Computed values

DFT (r2SCAN) run on Ti3Ir8Ga (space group P4/mmm) finished: theoretical band gap E_g = 0.00 eV
DFT (r2SCAN) run on VCrGe2 (space group Cmmm) finished: net magnetization = 0.29 Bohr magnetons per atom
DFT (PBEsol) run on VFeAu (space group P4/nmm) finished: ΔH_f = -0.05 eV per atom
DFT (r2SCAN) run on SrZrSi (space group I4/mmm) finished: ρ = 4.29 g/cc, energy relative to the most stable decomposition products = 212 meV/atom, cohesive energy = 4.51 eV per atom, density of states at the Fermi energy = 0.56 per eV per atom
DFT (r2SCAN) run on TaRh3Si (space group Pnma) finished: ρ = 12.26 g/cc, energy relative to the most stable decomposition products = 15 meV/atom, cohesive energy = 6.54 eV per atom, density of states at the Fermi energy = 0.35 per eV per atom
hybrid DFT (HSE06) run on Mo2SiO5 (space group I41/amd) finished: theoretical band gap E_g = 2.37 eV
DFT (r2SCAN) run on In2MoO6 (space group Pbcn) finished: ΔH_f = -1.94 eV per atom
DFT (r2SCAN) run on Zn3TiO5 (space group Pmn2_1) finished: volume per atom = 11.0 Å³/atom
r2SCAN+U run on Cs2Fe2HfO3(PO4)2 (space group R32) finished: modulus of rigidity = 36 GPa, E = 95 GPa
PBEsol+DMFT at 600 K with a fixed double counting, paramagnetic run on Zr2VBi (space group I4/mcm), double counting: fixed, bands: pbesol, kelvin: 600 finished: paramagnetic DMFT band gap = 0.0 eV, largest dynamically screened local magnetic moment along a single axis in the paramagnetic phase (DMFT) = 2.54 μB, largest single-axis instantaneous local moment from dynamical mean-field theory = 3.00 μB
DFT (r2SCAN) run on CaCu4O3 (space group Pmmm) finished: net magnetization = 0.00 Bohr magnetons per atom
G₀W₀@HSE06 with spin-orbit coupling run on BaIn2Sb2 (space group R-3m), start: HSE06 finished: class margin from G₀W₀ quasiparticle energies = 0.26 eV, E_inv (G0W0, negative for inverted bands) = -0.26 eV, lasting inversion energy from one-shot GW = -0.26 eV
r2SCAN+U run on RuVO4 (space group I41md) finished: largest atomic magnetic moment = 0.97 μB, magnetization = 0.20 T, magnitude of the spin polarization at the Fermi level = 46 %, energy gain of the FM state over the most stable alternative spin configuration = -44 meV per magnetic atom
DFT (r2SCAN) run on TiCrGe (space group P-62m) finished: compression modulus = 120 GPa
r2SCAN+U run on Al2V3SiO8 (space group Amm2) finished: ρ = 4.39 g/cc, energy relative to the most stable decomposition products = 47 meV/atom
r2SCAN+rVV10 run on La2Ni2Se5 (space group P4_2/m) finished: ρ = 6.06 g/cc, energy relative to the most stable decomposition products = 140 meV/atom, cohesive energy = 4.86 eV per atom